DFT (PBEsol) run on Pt2Mo-type VNi2 (Immm), (100) surface, 6.3 Å film finished: calculated band gap = 0.00 eV
GFN1-xTB (tight binding) run on Al3GaBAs5 (R3m) finished: volume = 20.8 Å³ per atom
DFT (PBEsol) run on MnNiCl4, sheet finished: calculated band gap = 0.34 eV
DFT (PBEsol) run on ordered Ba0.5Sr0.5O (C2/m), La replacing Sr (La_Sr), under -3.6% of biaxial strain in the (11-20) plane ({110} on the underlying cubic axes), 25% La finished: lattice constant a = 6.278 Å, lattice constant b = 3.819 Å, lattice constant c = 6.308 Å, mean distance from the doped site to its 6 nearest neighbours = 2.476 Å, change in volume per atom = -0.875 %
DFT (PBE) run on NaZnAs (P4/nmm), neutral As vacancy, 24-atom cell (remark: doubtful) finished: net spin moment of the cell = 0.101 μB, largest spin moment on one atom = 0.006 μB
DFT (PBEsol) run on 3R-MoS2 (R3m), sheet, 2 layers (remark: doubtful) finished: electron effective mass = 0.77 electron masses
SevenNet-0 (machine-learned potential) run on Co2Ni (P-3m1), (0001) surface, 18.0 Å film finished: surface energy = 1.85 J/m²
PBE0 run on zinc metasilicate (ZnSiO3) (C2/m), neutral O vacancy defect (Vac_O) (site 3 of 3), 30-atom cell finished: calculated widest gap near the Fermi level = 5.402 eV, calculated gap between filled and empty levels = 5.402 eV